Simulation summary

| Formula | Space group | Theory | Calculated min. direct gap (G0W0, incl. SOC) [eV] | Calculated direct QP gap minus fundamental QP gap (G_0W_0, SOC included) [eV] |
|---|---|---|---|---|
| SnSb2Te4 | R-3m | G₀W₀@r2SCAN (with r2SCAN's spin-orbit coupling added) | 0.17 | 0.00 |
| Ba3Se2O9 | P6_3/mmc | G₀W₀@r2SCAN (with r2SCAN's spin-orbit coupling added) | 4.81 | 0.00 |